compound & symmetry & method & result \\
\hline
SnPd$_{9}$Mg$_{2}$ & I4mm, tetragonal & r²SCAN & formation enthalpy -0.47 eV per atom \\
BiIn$_{2}$Mg$_{3}$ & P4/mmm, tetragonal & r²SCAN & In-5s N(E$_{F}$) per eV per In atom 0.12; In-5p N(E$_{F}$) per eV per In atom 0.48; Bi-6s N(E$_{F}$) per eV per Bi atom 0.027; Bi-6p N(E$_{F}$) per eV per Bi atom 0.42 \\
Al$_{2}$MgSrGe$_{2}$ & P$\bar{3}$m1, trigonal & r²SCAN & main component V$_{zz}$ of the EFG tensor at Sr -0.89 ×10²¹ V/m²; η of the EFG at Sr 0.00; Sr quadrupolar coupling constant C$_{Q}$ (absolute value) 6.55 MHz; highest zero-field quadrupole resonance frequency of the Sr nuclei 1.09 MHz; main component V$_{zz}$ of the EFG tensor at Mg 0.58 ×10²¹ V/m²; η of the EFG at Mg 0.00 \\
Tutton's salt (NH$_{4}$)$_{2}$Co(SO$_{4}$)$_{2}$·6H$_{2}$O & - & HSE & theoretical bandgap energy 5.08 eV \\